Simulation summary

Ba<sub>2</sub>Mg<sub>2</sub>Sb<sub>3</sub> (P-1, #2), neutral hydrogen interstitial, 28 atoms/cell; HISS; theoretical width of the largest electronic gap close to E<sub>F</sub>: 0.480 eV; theoretical energy of the lowest unoccupied state relative to the highest occupied state: 0.480 eV; net spin magnetisation per cell: 1 μ_B; largest single-site spin moment (m<sub>max</sub>): 0.184 μ_B
Ba<sub>2</sub>Ta<sub>2</sub>O<sub>7</sub> (Cmcm, #63), neutral barium vacancy (12-fold site), 44 atoms/cell; HSE06 (remark: doubtful: the moment doesn't fit the electron count, so bands are partly filled on this k-mesh); theoretical width of the largest electronic gap close to E<sub>F</sub>: 4.049 eV; theoretical energy of the lowest unoccupied state relative to the highest occupied state: 0.000 eV; net spin magnetisation per cell: 0.500 μ_B; largest single-site spin moment (m<sub>max</sub>): 0.171 μ_B
NbOBr3 (P-421m), I substituting for Br (1-fold site), 1 in 24; M06-HF; theoretical width of the largest electronic gap close to E<sub>F</sub>: 8.369 eV; theoretical energy of the lowest unoccupied state relative to the highest occupied state: 8.369 eV
Rb4IrO4 (C2/m), neutral Ir vacancy, 36-atom cell; r2SCANh (remark: doubtful: the moment doesn't fit the electron count, so bands are partly filled on this k-mesh); theoretical width of the largest electronic gap close to E<sub>F</sub>: 0.563 eV; theoretical energy of the lowest unoccupied state relative to the highest occupied state: 0.000 eV; net spin magnetisation per cell: 12.75 μ_B; largest single-site spin moment (m<sub>max</sub>): 1.391 μ_B
ordered Sb<sub>2</sub>Se<sub>0.5</sub>Te<sub>2.5</sub>, neutral antimony vacancy (next to 2 Se and 4 Te) in a sheet, 20 atoms/cell; AM05; theoretical width of the largest electronic gap close to E<sub>F</sub>: 0.444 eV; theoretical energy of the lowest unoccupied state relative to the highest occupied state: 0.000 eV
Al2B6N5P3 (P3m1); LDA; theoretical width of the largest electronic gap close to E<sub>F</sub>: 0.202 eV; theoretical energy of the lowest unoccupied state relative to the highest occupied state: 0.202 eV
YSc<sub>2</sub>InN<sub>4</sub> (Pmmm, #47); HSE03; theoretical width of the largest electronic gap close to E<sub>F</sub>: 1.504 eV; theoretical energy of the lowest unoccupied state relative to the highest occupied state: 1.504 eV
fergusonite YNbO<sub>4</sub>, substitutional scandium on the niobium site, substituted fraction x = 1/4; DD-RSH-CAM (remark: doubtful); theoretical width of the largest electronic gap close to E<sub>F</sub>: 3.853 eV [measured: undoped YNbO4 (C2/c): band gap = 4.1 eV]